crystal  space group  case  method  result
Pt2Se3  R-3m, #166  -  r2SCAN+rVV10  energy of formation -0.40 eV per atom
SnZn2GeP4  I-4, #82  hole transport  HSE06+SOC  Seebeck coefficient at 900 K (doping 1e+18 per cm³) 678 μV/K; Seebeck coefficient at 900 K (doping 1e+19 per cm³) 480 μV/K; Seebeck coefficient at 900 K (doping 1e+20 per cm³) 286 μV/K; Seebeck coefficient at 900 K (doping 1e+21 per cm³) 115 μV/K